When heavily Sc-doped ZnO (P6₃mc) at a doping level of 5.9×10²⁰ cm⁻³ (1.39% of Zn replaced) (periodic array of neutral dopants, at the undoped r2SCAN lattice, no spin-orbit coupling) is calculated with LAK on r2SCAN geometries (remark: the same calculation in HSE06 missed its lab check), the optical band gap widening of the undoped host with the same number of electrons in the rigid-band model is 0.923 eV, the optical effective mass m*_opt from rigidly filling the undoped host's conduction band with as many electrons is 0.398 m₀ and the unscreened plasma energy E_p for an equal density of conduction electrons in the frozen band structure of the undoped crystal is 1.43 eV.
We ran LAK on r2SCAN geometries on Nb_Zn-doped MgZnO2 (Pmc2_1, 3.12% of Zn sites, 6.6×10^20 cm^-3) (ordered alloy, periodic array of neutral dopants, at the undoped r2SCAN lattice, no spin-orbit coupling) (remark: the same calculation in HSE06 missed its lab check) and found that its optical band gap widening of the undoped host with the same number of electrons in the rigid-band model is 0.746 eV, its optical effective mass m*_opt from rigidly filling the undoped host's conduction band with as many electrons is 0.441 m₀ and its unscreened plasma energy E_p for an equal density of conduction electrons in the frozen band structure of the undoped crystal is 1.44 eV.
When the P-4m2 phase of GaAlAs2 in which beryllium substitutes for 12.5% of the gallium atoms (1.4×10²¹ dopants per cm³) (ordered alloy, periodic array of neutral dopants, at the undoped r2SCAN lattice, no spin-orbit coupling) is calculated with LAK on r2SCAN geometries (remark: the same calculation in HSE06 missed its lab check), the optical band gap widening is 0.362 eV, the hole conductivity effective mass is 0.532 m₀ and the intraband plasma frequency is 1.88 eV.
We ran HSE06 on r2SCAN geometries on Zr-doped Zn2SnO4 (P4122), 6.25% Zr_Zn, 1.5×10²¹ cm⁻³ (periodic array of neutral dopants, site beside 6 O, at the undoped r2SCAN lattice, site symmetry 2, no spin-orbit coupling) (remark: this method missed its lab check; another form is close in energy, and other methods may prefer it) and found that its optical band gap widening of the undoped host with the same number of electrons in the rigid-band model is 1.940 eV, its optical effective mass m*_opt from rigidly filling the undoped host's conduction band with as many electrons is 0.567 m₀ and its unscreened plasma energy E_p for an equal density of conduction electrons in the frozen band structure of the undoped crystal is 2.74 eV.
When Pmc21 MgZnO2 doped with 1.3×10^21 cm^-3 Cl on O sites (3.12% substitution) (ordered alloy, periodic array of neutral dopants, site beside 2 Mg and 2 Zn, at the undoped r2SCAN lattice, site symmetry m, no spin-orbit coupling) is calculated with TASK on r2SCAN geometries (remark: the same calculation in HSE06 missed its lab check; another form is close in energy, and other methods may prefer it), the optical band gap widening of the undoped host with the same number of electrons in the rigid-band model is 1.032 eV, the optical effective mass m*_opt from rigidly filling the undoped host's conduction band with as many electrons is 0.515 m₀ and the unscreened plasma energy E_p for an equal density of conduction electrons in the frozen band structure of the undoped crystal is 1.88 eV.
We ran r²SCAN on ZnTe (F-43m) at a substitutional P doping level of 5.6×10²⁰ cm⁻³ (Te-site dopant fraction x = 3.12%) (periodic array of neutral dopants, at the undoped r2SCAN+rVV10 lattice, no spin-orbit coupling) (remark: the same calculation in HSE06 missed its lab check) and found that its optical band gap widening is 0.251 eV, its hole conductivity effective mass is 0.533 m₀ and its intraband plasma frequency is 1.20 eV.
When Sb_Mg-doped MgZnO2 (Pmc2_1, 3.12% of Mg sites, 6.6×10^20 cm^-3) (ordered alloy, periodic array of neutral dopants, at the undoped r2SCAN lattice, no spin-orbit coupling) is calculated with LAK on r2SCAN geometries (remark: the same calculation in HSE06 missed its lab check), the optical band gap widening of the undoped host with the same number of electrons in the rigid-band model is 0.746 eV, the optical effective mass m*_opt from rigidly filling the undoped host's conduction band with as many electrons is 0.441 m₀ and the unscreened plasma energy E_p for an equal density of conduction electrons in the frozen band structure of the undoped crystal is 1.44 eV.
We ran r²SCAN on hexagonal ZnO (P63mc) with Bi substituting for 6.25% of the Zn atoms (2.6×10²¹ cm⁻³) (periodic array of neutral dopants, at the undoped r2SCAN lattice, no spin-orbit coupling) (remark: the same calculation in HSE06 missed its lab check) and found that its optical band gap widening of the undoped host with the same number of electrons in the rigid-band model is 1.998 eV, its optical effective mass m*_opt from rigidly filling the undoped host's conduction band with as many electrons is 0.584 m₀ and its unscreened plasma energy E_p for an equal density of conduction electrons in the frozen band structure of the undoped crystal is 2.50 eV.
When InGaZnO4 in the R3m structure with 25% B occupancy of the Zn positions (dopant density 3.1×10²¹ cm⁻³) (crystal with Ga and Zn in separate layers, periodic array of neutral dopants, at the undoped r2SCAN lattice, site symmetry m, no spin-orbit coupling) is calculated with HSE06 on r2SCAN geometries (remark: this method missed its lab check; the host is distorted throughout the cell; another form is close in energy, and other methods may prefer it), the optical band gap widening of the undoped host with the same number of electrons in the rigid-band model is 2.012 eV, the optical effective mass m*_opt from rigidly filling the undoped host's conduction band with as many electrons is 0.637 m₀ and the unscreened plasma energy E_p for an equal density of conduction electrons in the frozen band structure of the undoped crystal is 2.58 eV.
We ran r²SCAN on heavily S-doped InN (P6₃mc) at a doping level of 4.5×10²⁰ cm⁻³ (1.39% of N replaced) (periodic array of neutral dopants, at the undoped r2SCAN lattice, no spin-orbit coupling) (remark: the same calculation in HSE06 missed its lab check) and found that its blue shift of the absorption edge of the undoped host at the same electron concentration in jellium is 1.351 eV, its optical effective mass for the same electron doping modelled by a uniform neutralising background instead of dopants is 0.334 m₀ and its Drude plasma frequency of the pristine host with the same electron concentration and a uniform compensating background is 1.36 eV.
We ran HSE06 on r2SCAN+rVV10 geometries on γ-InSe in space group R3m with Cl on 3.12% of its Se sites, N(Cl) = 5.3×10²⁰ cm⁻³ (bulk layered crystal, periodic array of neutral dopants, site beside 3 In (in its layer's upper half, along z), at the undoped r2SCAN+rVV10 lattice, no spin-orbit coupling) (remark: this method missed its lab check; the sampled k-points may miss some valleys) and found that its blue shift of the absorption edge of the undoped host at the same electron concentration in jellium is 0.901 eV, its optical effective mass for the same electron doping modelled by a uniform neutralising background instead of dopants is 0.328 m₀ and its Drude plasma frequency of the pristine host with the same electron concentration and a uniform compensating background is 1.49 eV.
We ran LAK on r2SCAN geometries on rhombohedral (R3m) InGaZnO4 in which 1% of the O is replaced by H ([H] = 4.9×10²⁰ cm⁻³) (crystal with Ga and Zn in separate layers, periodic array of neutral dopants, site beside 1 Ga and 3 Zn, at the undoped r2SCAN lattice, no spin-orbit coupling) (remark: the same calculation in HSE06 missed its lab check) and found that its optical band gap widening of the undoped host with the same number of electrons in the rigid-band model is 0.766 eV, its optical effective mass m*_opt from rigidly filling the undoped host's conduction band with as many electrons is 0.359 m₀ and its unscreened plasma energy E_p for an equal density of conduction electrons in the frozen band structure of the undoped crystal is 1.37 eV.
When heavily C-doped InN (P6₃mc) at a doping level of 4.5×10²⁰ cm⁻³ (1.39% of In replaced) (periodic array of neutral dopants, at the undoped r2SCAN lattice, site symmetry m, no spin-orbit coupling) is calculated with LAK on r2SCAN geometries (remark: the same calculation in HSE06 missed its lab check), the optical band gap widening of the undoped host with the same number of electrons in the rigid-band model is 1.280 eV, the optical effective mass m*_opt from rigidly filling the undoped host's conduction band with as many electrons is 0.325 m₀ and the unscreened plasma energy E_p for an equal density of conduction electrons in the frozen band structure of the undoped crystal is 1.37 eV.
We ran r²SCAN on InGaZnO4 in the R3m structure with 11.1% Lu occupancy of the Zn positions (dopant density 1.4×10²¹ cm⁻³) (crystal with Ga and Zn in separate layers, periodic array of neutral dopants, at the undoped r2SCAN lattice, no spin-orbit coupling) (remark: the same calculation in HSE06 missed its lab check) and found that its optical band gap widening of the undoped host with the same number of electrons in the rigid-band model is 1.350 eV, its optical effective mass m*_opt from rigidly filling the undoped host's conduction band with as many electrons is 0.467 m₀ and its unscreened plasma energy E_p for an equal density of conduction electrons in the frozen band structure of the undoped crystal is 2.01 eV.
We ran r²SCAN on ZnSe (F-43m) with a substitutional arsenic concentration of 1.4×10²¹ cm⁻³ (6.25% of the selenium sublattice) (periodic array of neutral dopants, at the undoped r2SCAN lattice, no spin-orbit coupling) (remark: the same calculation in HSE06 missed its lab check) and found that its optical band gap widening is 0.227 eV.
We ran r²SCAN on InSb (F-43m) at a substitutional Si doping level of 4.5×10²⁰ cm⁻³ (In-site dopant fraction x = 3.12%) (periodic array of neutral dopants, at the undoped r2SCAN+rVV10 lattice, no spin-orbit coupling) (remark: the same calculation in HSE06 missed its lab check; the sampled k-points may miss some valleys) and found that its blue shift of the absorption edge of the undoped host at the same electron concentration in jellium is 1.009 eV, its optical effective mass for the same electron doping modelled by a uniform neutralising background instead of dopants is 0.180 m₀ and its Drude plasma frequency of the pristine host with the same electron concentration and a uniform compensating background is 1.86 eV.